Simulation summary

With PBEsol on rescaled r2SCAN geometries, we obtain for the complex of an interstitial B atom and a substitutional P_Cu defect in Cu (Fm-3m, #225) (108-site supercell, 1.86 Å apart, sharing no host neighbours, B beside 5 Cu) (remark: not checked against measurements; the lone B has another site of nearly the same energy) a binding energy Eb (positive values indicate an attractive interaction) of 0.403 eV.
Calculations on O-deficient orthorhombic Pca2_1 HfO2 with uncompensated vacancies on 3.12% of the O sites ((111) film at 0% biaxial strain, Hf32O62 cell) with PBEsol (remark: not checked against measurements) yield an average low-frequency dielectric constant at constant strain of 22.5, a static dielectric constant perpendicular to the film plane at constant strain of 22.5, a mean electronic dielectric constant of 5.54, an εaa(0) at fixed strain, a being the long axis of 20.3, a b-axis static k value at fixed strain of 24.9 and a static relative permittivity εr along the polar c-axis at constant strain of 22.3.